First-principles data

Si (#227), Ti substituting for Si at the interstitial-type Frank partial, Burgers vector 1/3⟨111⟩, line along ⟨110⟩, fault plane (111), core structure: 5/7 ring, with every atom fourfold, one defect per 15.4 Å of line by dielectric-dependent r2SCAN hybrid on r2SCAN geometries (remark: the same calculation in r2SCAN missed its lab check) -> binding energy to the dislocation in charge state 0 (positive = attractive) 1.83 eV
SiC (P63mc), C vacancy at the C core of the basal 90° Shockley partial, 4H polytype, Burgers vector 1/3⟨1-100⟩, line along ⟨11-20⟩, glide plane (0001), core structure: glide set, with the double-period reconstruction, one defect per 12.3 Å of line by r2SCAN (remark: this method missed its lab check in Si) -> defect–dislocation interaction energy at EF = Eg/2 above the VBM, attraction counted as positive, charge 0 at the core and +2 in bulk 3.63 eV, binding energy to the dislocation in charge state +2 (positive = attractive) 1.52 eV, binding energy to the dislocation in charge state +1 (positive = attractive) 2.60 eV, binding energy to the dislocation in charge state 0 (positive = attractive) 3.69 eV, binding energy to the dislocation in charge state -1 (positive = attractive) 3.78 eV, binding energy to the dislocation in charge state -2 (positive = attractive) 4.16 eV